Computed values

* double perovskite Cs2NaSbCl6 (Fm-3m), neutral Li interstitial, 30-atom cell, from the pure elements: DFT (r2SCAN) energy of formation -0.6 eV
* orthorhombic As1 Au4 Ge3 Sr2 (C222, #21): DFT (r2SCAN) density of states within about 0.4 eV of the Fermi energy 0.363 states/eV per atom
* monoclinic Al1 Au1 Pd4 (C2/m, #12), neutral gold vacancy (V_{Au}), 36-atom cell, from the pure elements: DFT (r2SCAN) energy of formation 1.5 eV
* Co2NiCuAl4 (P4/mmm), neutral Co vacancy, 32-atom cell: DFT (r2SCAN) density of states within about 0.4 eV of the Fermi energy 0.317 states/eV per atom, electron spin polarization in an energy window around EF -4.99 %, total spin magnetic moment of the cell 6.966 μB, highest spin magnetic moment among all atomic sites 1.134 μB
* (001)-oriented orthorhombic Al1 Ga2 Sr1 surface (Pnma, #62), 11.4 Å film: DFT (r2SCAN) (remark: doubtful) density of states within about 0.2 eV of the Fermi energy 0.371 states/eV per atom
* Zr4Zn2S (C2/m): DFT (PBEsol) density of states within about 0.2 eV of the Fermi energy 0.827 states/eV per atom
* monoclinic Ag2 Au4 Hg1 In1 Mg4 (P2/m, #10): DFT (PBEsol) bulk modulus B0 92 GPa
* MoIr3 (P63/mmc), Au substituting for Ir, 1 in 18: r2SCAN+rVV10 density of states within about 0.4 eV of the Fermi energy 0.651 states/eV per atom